{"compound": "Cd2Os(CN)6", "space_group": "P-31m", "method": "r²SCAN", "V/N [Å³/atom]": 15.5}
{"compound": "In16Pt7Tb2", "space_group": "Cmmm", "method": "r²SCAN", "maximum ρλ over the transport axes [×10⁻¹⁶ Ω m²]": 38.5}
{"compound": "RhThSi3", "space_group": "I4mm", "method": "r²SCAN", "shear modulus [GPa]": 66.4, "E-modulus [GPa]": 172, "Poisson's coefficient ν": 0.29, "ρ [g cm⁻³]": 7.93, "bulk modulus B [GPa]": 140, "A^U": 0.06}
{"compound": "TiCl2", "space_group": "Pc", "measured": "TiCl2 (P-3m1): formation enthalpy = -122.4 kcal/mol, or -1.769 eV/atom (298 K, disproportionation equilibrium)", "method": "r2SCAN+U+rVV10", "formation energy [eV atom⁻¹]": -1.77}